First-principles data

When the N interstitial (N_i) in 4H-silicon carbide (4H polytype, charge +2, spin 1/2, about Cs symmetry, nucleus: C with 4 Si at 1.84 to 1.90 Å, 3.66 Å from the atom with the most spin, mean of 4 alike) is calculated with PBEsol on HSE06 geometries, the ¹³C isotropic hyperfine parameter a_iso is 7.40 MHz, the dipolar part of the ¹³C hyperfine interaction, (A∥ − A_iso)/2 is 2.98 MHz and the net unpaired spin inside the atomic Voronoi polyhedron is 0.027 electrons.